Relaxed structures from a DFT study of these cases:
- interstitial C in TiB2 (P6/mmm)
- a neutral B vacancy in TiB2 (P6/mmm)
- C trapped at a vacancy of B in TiB2 (P6/mmm)
- a neutral Ti vacancy in TiB2 (P6/mmm)
- C trapped at a vacancy of Ti in TiB2 (P6/mmm)
- C migration by the interstitial mechanism in TiB2 (P6/mmm)

They can include metastable forms, forms that only their symmetry keeps from distorting, and reference structures, such as a clean host or a free molecule. Many lattices were held, and may come from another functional. Learned potentials proposed many of the starting structures, and made any amorphous part.

A supercell (127 B, 1 C and 64 Ti atoms), relaxed in r2SCAN:
192
Lattice="12.1089 0 0 -6.0545 10.4866 0 0 0 12.9074" pbc="T T T"
Ti 6.051 0 0
Ti 9.084 0 0
Ti -1.507 2.618 -0.001
Ti 4.533 2.618 -0.001
Ti 7.568 2.621 0.002
Ti -3.027 5.244 0.002
Ti 0.002 5.241 0
Ti 3.025 5.241 0
Ti 6.053 5.244 0.002
Ti -4.541 7.874 -0.001
Ti -1.515 7.868 0
Ti 1.513 7.865 0.001
Ti 4.542 7.868 0
C 1.514 0.874 1.613
B 4.524 0.869 1.613
B 7.568 0.873 1.613
B 10.611 0.869 1.613
B 0.041 1.724 1.613
B 2.985 1.724 1.613
B 6.045 1.747 1.613
B 9.09 1.747 1.613
B 0.012 3.484 1.613
B 3.015 3.484 1.613
B 6.052 3.494 1.613
B 9.084 3.494 1.613
B -1.509 4.362 1.613
B 1.513 4.368 1.613
B 4.535 4.362 1.613
B 7.567 4.37 1.613
B -1.513 6.117 1.613
B 1.514 6.117 1.613
B 4.54 6.117 1.613
B 7.568 6.12 1.613
B -3.032 7 1.613
B -0.001 6.991 1.613
B 3.027 6.991 1.613
B 6.058 7 1.613
B -0.001 8.739 1.613
B 3.027 8.739 1.613
B -3.031 8.755 1.613
B 6.058 8.755 1.613
B -1.515 9.614 1.613
B 1.513 9.613 1.613
B 4.541 9.614 1.613
B -4.541 9.661 1.613
Ti 0.003 0.002 3.235
Ti 3.023 0.002 3.235
Ti 6.051 0 3.227
Ti 9.084 0 3.227
Ti -1.506 2.618 3.227
Ti 1.513 2.618 3.235
Ti 4.533 2.618 3.227
Ti 7.568 2.621 3.224
Ti -3.027 5.244 3.224
Ti 0.002 5.241 3.227
Ti 3.025 5.241 3.227
Ti 6.053 5.244 3.225
Ti -4.541 7.874 3.227
Ti -1.515 7.868 3.227
Ti 1.513 7.865 3.226
Ti 4.542 7.868 3.227
B 4.54 0.873 4.842
B 7.568 0.874 4.839
B 10.595 0.873 4.842
B 0 1.748 4.846
B 3.026 1.748 4.846
B 6.054 1.748 4.839
B 9.081 1.748 4.838
B 0.001 3.496 4.842
B 3.026 3.496 4.842
B 6.054 3.495 4.839
B 9.082 3.495 4.839
B -1.514 4.369 4.838
B 1.513 4.371 4.843
B 4.54 4.369 4.839
B 7.568 4.37 4.837
B -1.514 6.117 4.839
B 1.513 6.118 4.84
B 4.541 6.117 4.839
B 7.568 6.118 4.839
B -3.028 6.992 4.839
B -0.001 6.991 4.84
B 3.027 6.991 4.84
B 6.054 6.992 4.839
B -3.027 8.74 4.842
B 0 8.739 4.84
B 3.027 8.739 4.84
B 6.054 8.74 4.842
B -4.541 9.614 4.846
B -1.513 9.612 4.844
B 1.513 9.613 4.84
B 4.539 9.612 4.843
B 1.514 0.874 4.853
Ti 3.028 0 6.455
Ti 6.054 0 6.453
Ti 9.081 0 6.453
Ti 12.108 0 6.455
Ti -1.514 2.622 6.453
Ti 1.513 2.623 6.455
Ti 4.541 2.622 6.453
Ti 7.568 2.622 6.452
Ti -3.028 5.243 6.452
Ti -0.001 5.244 6.453
Ti 3.027 5.244 6.453
Ti 6.054 5.243 6.452
Ti -4.541 7.864 6.453
Ti -1.514 7.865 6.453
Ti 1.513 7.865 6.453
Ti 4.54 7.865 6.453
B 1.514 0.874 8.067
B 4.541 0.874 8.067
B 7.568 0.874 8.067
B 10.595 0.874 8.067
B -0.001 1.748 8.067
B 3.027 1.748 8.067
B 6.054 1.748 8.067
B 9.081 1.748 8.067
B -0.001 3.496 8.067
B 3.027 3.496 8.067
B 6.054 3.496 8.067
B 9.081 3.496 8.067
B -1.514 4.37 8.067
B 1.513 4.37 8.067
B 4.541 4.37 8.067
B 7.567 4.37 8.067
B -1.514 6.117 8.067
B 1.513 6.117 8.067
B 4.541 6.117 8.067
B 7.568 6.117 8.067
B -3.028 6.991 8.067
B 0 6.991 8.067
B 3.027 6.991 8.067
B 6.054 6.991 8.067
B -3.027 8.738 8.067
B 0 8.739 8.067
B 3.027 8.739 8.067
B 6.054 8.738 8.067
B -4.542 9.613 8.067
B -1.514 9.613 8.067
B 1.513 9.613 8.067
B 4.54 9.613 8.067
Ti 3.028 0 9.679
Ti 6.054 0 9.681
Ti 9.081 0 9.681
Ti 12.108 0 9.679
Ti -1.514 2.622 9.681
Ti 1.513 2.623 9.679
Ti 4.541 2.622 9.681
Ti 7.568 2.622 9.682
Ti -3.028 5.243 9.682
Ti -0.001 5.244 9.681
Ti 3.027 5.244 9.681
Ti 6.054 5.243 9.681
Ti -4.541 7.864 9.681
Ti -1.514 7.865 9.681
Ti 1.513 7.865 9.681
Ti 4.54 7.865 9.681
B 1.513 0.874 11.281
B 4.54 0.873 11.292
B 7.568 0.874 11.295
B 10.595 0.873 11.292
B 0 1.748 11.288
B 3.026 1.748 11.288
B 6.054 1.748 11.295
B 9.081 1.748 11.295
B 0.001 3.496 11.292
B 3.026 3.496 11.292
B 6.054 3.495 11.295
B 9.082 3.495 11.295
B -1.514 4.369 11.295
B 1.513 4.371 11.29
B 4.54 4.369 11.295
B 7.568 4.37 11.297
B -1.514 6.117 11.295
B 1.513 6.118 11.294
B 4.541 6.117 11.295
B 7.568 6.118 11.295
B -3.028 6.992 11.295
B -0.001 6.991 11.294
B 3.027 6.991 11.294
B 6.054 6.992 11.295
B -3.027 8.74 11.292
B 0 8.739 11.294
B 3.027 8.739 11.294
B 6.053 8.74 11.292
B -4.541 9.614 11.288
B -1.513 9.612 11.29
B 1.513 9.613 11.294
B 4.539 9.612 11.29
Ti 0.003 0.002 12.898
Ti 3.024 0.002 12.898
Ti 1.513 2.618 12.898

A supercell (128 B, 1 C and 63 Ti atoms), relaxed in r2SCAN:
192
Lattice="12.1089 0 0 -6.0545 10.4866 0 0 0 12.9074" pbc="T T T"
Ti 3.009 0 0
Ti 6.028 0 0
Ti 8.889 -0.001 0
C 10.844 0.001 -0.001
Ti -1.503 2.612 0.001
Ti 1.512 2.619 0
Ti 4.529 2.62 0
Ti 7.552 2.622 0
Ti -0.001 5.245 0
Ti 3.024 5.248 0
Ti 6.053 5.242 0
Ti 9.079 5.238 0
Ti -4.542 7.869 0
Ti -1.526 7.867 0
Ti 1.498 7.864 0
Ti 4.552 7.876 0
B 10.65 0.862 1.495
B 4.597 9.627 1.49
B 1.498 0.869 1.588
B 4.525 0.875 1.618
B 7.537 0.879 1.638
B 3.015 1.745 1.618
B 9.069 1.74 1.613
B 0.033 1.765 1.622
B 6.035 1.751 1.621
B 0.005 3.498 1.619
B 3.024 3.495 1.616
B 6.049 3.497 1.617
B 9.081 3.49 1.61
B -1.513 4.365 1.611
B 1.514 4.374 1.614
B 4.538 4.371 1.615
B 7.567 4.366 1.614
B -1.517 6.115 1.615
B 1.512 6.121 1.614
B 4.541 6.121 1.611
B 7.568 6.113 1.614
B -3.03 6.992 1.615
B -0.005 6.99 1.617
B 3.027 6.997 1.61
B 6.06 6.988 1.619
B -3.039 8.742 1.618
B -0.019 8.736 1.621
B 3.015 8.747 1.612
B 6.088 8.722 1.622
B -4.557 9.618 1.588
B -1.529 9.612 1.618
B 1.483 9.608 1.638
Ti 0.012 0 3.219
Ti 3.015 0 3.226
Ti 6.041 0 3.236
Ti 9.086 0 3.201
Ti -1.506 2.622 3.212
Ti 1.517 2.625 3.232
Ti 4.54 2.624 3.232
Ti 7.571 2.618 3.224
Ti 0 5.247 3.23
Ti 3.029 5.248 3.226
Ti 6.056 5.24 3.23
Ti 9.083 5.239 3.226
Ti -4.538 7.863 3.231
Ti -1.514 7.862 3.232
Ti 1.517 7.869 3.224
Ti 4.549 7.865 3.212
B 1.513 0.874 4.838
B 4.539 0.874 4.842
B 7.571 0.873 4.838
B 10.598 0.873 4.825
B 0.002 1.748 4.838
B 3.027 1.749 4.843
B 6.056 1.747 4.842
B 9.085 1.745 4.839
B 0 3.495 4.839
B 3.027 3.498 4.842
B 6.055 3.495 4.841
B 9.084 3.491 4.838
B -1.512 4.368 4.84
B 1.515 4.372 4.841
B 4.541 4.372 4.841
B 7.571 4.367 4.841
B -1.513 6.115 4.841
B 1.516 6.119 4.841
B 4.542 6.119 4.839
B 7.569 6.114 4.84
B -3.027 6.989 4.842
B 0.001 6.992 4.841
B 3.03 6.996 4.838
B 6.055 6.991 4.839
B -3.027 8.738 4.843
B 0.001 8.74 4.841
B 3.03 8.742 4.839
B 6.056 8.739 4.838
B -4.541 9.612 4.839
B -1.515 9.613 4.842
B 1.517 9.614 4.838
B 4.543 9.613 4.825
Ti 3.026 0 6.454
Ti 6.055 0 6.454
Ti 9.088 0 6.454
Ti 12.106 0 6.454
Ti -1.511 2.619 6.454
Ti 1.514 2.621 6.454
Ti 4.542 2.624 6.454
Ti 7.571 2.618 6.454
Ti 0.001 5.244 6.454
Ti 3.027 5.247 6.454
Ti 6.055 5.243 6.454
Ti 9.082 5.24 6.454
Ti -4.54 7.865 6.454
Ti -1.513 7.863 6.454
Ti 1.517 7.868 6.454
Ti 4.544 7.869 6.454
B 1.513 0.874 8.07
B 4.539 0.874 8.066
B 7.571 0.873 8.07
B 10.598 0.873 8.083
B 0.001 1.748 8.07
B 3.027 1.749 8.065
B 6.056 1.747 8.067
B 9.085 1.745 8.069
B 0 3.495 8.069
B 3.027 3.497 8.066
B 6.055 3.495 8.067
B 9.085 3.491 8.071
B -1.512 4.367 8.069
B 1.515 4.372 8.067
B 4.541 4.371 8.066
B 7.571 4.367 8.067
B -1.513 6.115 8.067
B 1.516 6.119 8.067
B 4.542 6.119 8.068
B 7.569 6.114 8.068
B -3.027 6.989 8.066
B 0.001 6.991 8.067
B 3.03 6.995 8.07
B 6.055 6.991 8.069
B -3.027 8.738 8.066
B 0.001 8.74 8.067
B 3.03 8.741 8.069
B 6.056 8.739 8.07
B -4.541 9.612 8.069
B -1.515 9.613 8.066
B 1.516 9.614 8.07
B 4.543 9.613 8.083
Ti 0.012 0 9.689
Ti 3.015 0 9.682
Ti 6.041 0 9.672
Ti 9.086 0 9.707
Ti -1.505 2.621 9.697
Ti 1.517 2.625 9.676
Ti 4.54 2.624 9.676
Ti 7.571 2.618 9.684
Ti 0 5.247 9.678
Ti 3.029 5.248 9.682
Ti 6.056 5.24 9.678
Ti 9.083 5.239 9.682
Ti -4.537 7.862 9.677
Ti -1.514 7.862 9.676
Ti 1.517 7.869 9.684
Ti 4.549 7.865 9.696
B 1.498 0.869 11.32
B 4.526 0.875 11.29
B 7.537 0.879 11.27
B 3.015 1.745 11.29
B 9.07 1.74 11.296
B 0.034 1.765 11.286
B 6.035 1.75 11.288
B 0.005 3.498 11.29
B 3.024 3.495 11.292
B 6.049 3.497 11.291
B 9.081 3.489 11.299
B -1.513 4.365 11.297
B 1.514 4.373 11.294
B 4.538 4.371 11.293
B 7.567 4.366 11.294
B -1.517 6.115 11.293
B 1.512 6.12 11.294
B 4.541 6.121 11.297
B 7.568 6.113 11.294
B -3.03 6.991 11.293
B -0.006 6.99 11.292
B 3.027 6.997 11.298
B 6.06 6.988 11.289
B -3.04 8.742 11.291
B -0.019 8.736 11.287
B 3.015 8.746 11.295
B 6.087 8.721 11.286
B -4.557 9.618 11.32
B -1.529 9.612 11.29
B 1.483 9.607 11.27
B 10.652 0.859 11.419
B 4.596 9.625 11.414

A supercell (128 B, 1 C and 63 Ti atoms), relaxed in r2SCAN:
192
Lattice="12.1089 0 0 -6.0545 10.4866 0 0 0 12.9074" pbc="T T T"
Ti 4.53 2.611 -0.001
Ti 7.572 2.618 0.002
Ti -0.002 5.232 0
Ti 3.023 5.236 0
Ti 6.048 5.23 0.002
Ti 9.078 5.244 0.002
Ti 4.467 7.742 0.001
Ti -1.52 7.87 0
Ti 1.502 7.853 0.001
Ti 7.541 7.9 0
Ti -0.001 10.483 0
Ti 3.055 10.473 -0.001
C 1.515 0.879 1.603
B 4.525 0.87 1.616
B 7.577 0.869 1.608
B 10.642 0.876 1.595
B 0.058 1.699 1.586
B 2.982 1.721 1.622
B 6.05 1.743 1.613
B 9.106 1.74 1.606
B 0.014 3.47 1.617
B 3.012 3.475 1.618
B 6.054 3.489 1.615
B 9.088 3.49 1.61
B 4.533 4.349 1.619
B -1.506 4.358 1.613
B 1.509 4.359 1.616
B 7.569 4.367 1.613
B -1.519 6.118 1.612
B 1.503 6.105 1.619
B 4.531 6.094 1.633
B 7.563 6.122 1.609
B -3.04 7.008 1.607
B -0.007 6.989 1.615
B 3.01 6.97 1.634
B 6.045 6.989 1.614
B -0.005 8.738 1.614
B 3.019 8.72 1.616
B -3.046 8.771 1.607
B 6.056 8.778 1.552
B -1.52 9.616 1.611
B 1.514 9.608 1.61
B 4.551 9.616 1.559
B -4.551 9.709 1.59
Ti 0.01 0.014 3.245
Ti 3.029 0.006 3.242
Ti 6.054 0 3.225
Ti 9.093 0.002 3.212
Ti -1.502 2.62 3.23
Ti 1.511 2.615 3.243
Ti 4.537 2.617 3.232
Ti 7.571 2.619 3.225
Ti -3.027 5.246 3.222
Ti 0 5.242 3.23
Ti 3.02 5.231 3.235
Ti 6.054 5.248 3.223
Ti -4.544 7.885 3.211
Ti -1.519 7.87 3.226
Ti 1.515 7.866 3.225
Ti 4.54 7.866 3.213
B 4.543 0.872 4.844
B 7.571 0.873 4.836
B 10.597 0.874 4.84
B 0.001 1.749 4.848
B 3.029 1.748 4.849
B 6.058 1.747 4.839
B 9.083 1.748 4.837
B 0.001 3.498 4.844
B 3.027 3.496 4.845
B 6.056 3.495 4.838
B 9.083 3.496 4.837
B -1.515 4.37 4.839
B 1.513 4.372 4.847
B 4.542 4.37 4.84
B 7.569 4.372 4.836
B -1.516 6.119 4.838
B 1.514 6.119 4.841
B 4.542 6.119 4.839
B 7.567 6.122 4.834
B -3.03 6.994 4.836
B -0.002 6.992 4.839
B 3.028 6.992 4.84
B 6.054 6.994 4.837
B -3.027 8.741 4.84
B 0.002 8.74 4.839
B 3.029 8.739 4.839
B 6.054 8.741 4.835
B -4.54 9.615 4.845
B -1.511 9.612 4.844
B 1.516 9.613 4.837
B 4.54 9.613 4.836
B 1.515 0.876 4.855
Ti 3.029 0.001 6.456
Ti 6.059 -0.001 6.453
Ti 9.084 0.002 6.453
Ti -1.514 2.624 6.454
Ti 1.514 2.624 6.456
Ti 4.544 2.622 6.454
Ti 7.57 2.622 6.452
Ti -0.002 5.245 6.453
Ti 3.028 5.245 6.453
Ti 6.055 5.246 6.452
Ti 9.079 5.246 6.452
Ti -4.541 7.868 6.454
Ti -1.515 7.865 6.453
Ti 1.515 7.866 6.453
Ti 4.543 7.868 6.453
Ti 6.053 10.485 6.455
B 1.515 0.875 8.066
B 4.544 0.874 8.065
B 7.571 0.874 8.069
B 10.596 0.875 8.069
B 3.03 1.749 8.065
B 6.058 1.748 8.067
B 9.082 1.748 8.068
B 0 1.75 8.066
B -0.001 3.498 8.065
B 3.029 3.496 8.064
B 6.056 3.496 8.067
B 9.081 3.497 8.068
B -1.516 4.371 8.066
B 1.513 4.371 8.065
B 4.542 4.371 8.066
B 7.569 4.372 8.068
B -1.516 6.119 8.067
B 1.514 6.119 8.066
B 4.542 6.119 8.067
B 7.567 6.12 8.07
B -3.029 6.993 8.07
B -0.001 6.992 8.067
B 3.028 6.992 8.067
B 6.054 6.994 8.068
B -3.028 8.739 8.068
B 0.001 8.74 8.068
B 3.029 8.739 8.068
B 6.054 8.74 8.074
B -4.541 9.614 8.069
B -1.512 9.613 8.068
B 1.517 9.613 8.07
B 4.541 9.614 8.075
Ti 0.005 0.011 9.67
Ti 3.03 0.005 9.674
Ti 6.057 0 9.682
Ti 9.089 0.003 9.695
Ti -1.51 2.626 9.678
Ti 1.511 2.619 9.673
Ti 4.545 2.622 9.677
Ti 7.571 2.621 9.681
Ti -3.029 5.246 9.684
Ti -0.003 5.246 9.677
Ti 3.022 5.234 9.673
Ti 6.055 5.247 9.683
Ti -4.543 7.874 9.696
Ti -1.516 7.866 9.681
Ti 1.515 7.867 9.682
Ti 4.54 7.863 9.695
B 1.507 0.877 11.29
B 4.541 0.873 11.289
B 7.576 0.87 11.299
B 10.621 0.883 11.303
B 0.008 1.739 11.305
B 3.022 1.744 11.28
B 6.058 1.744 11.295
B 9.095 1.742 11.3
B 0.001 3.488 11.286
B 3.022 3.488 11.287
B 6.055 3.49 11.293
B 9.086 3.492 11.298
B -1.513 4.368 11.295
B 1.509 4.362 11.287
B 4.537 4.356 11.289
B 7.569 4.367 11.297
B -1.519 6.118 11.296
B 1.503 6.107 11.288
B 4.531 6.094 11.275
B 7.563 6.119 11.3
B -3.035 6.998 11.301
B -0.006 6.989 11.293
B 3.011 6.971 11.275
B 6.041 6.981 11.295
B -3.038 8.749 11.296
B -0.003 8.737 11.294
B 3.02 8.721 11.292
B 6.05 8.757 11.349
B -4.545 9.645 11.304
B -1.517 9.614 11.292
B 1.515 9.608 11.297
B 4.552 9.619 11.347
Ti 3.021 0.017 12.896
Ti -1.492 2.616 12.905
Ti 1.511 2.604 12.897
B 5.493 9.561 12.905
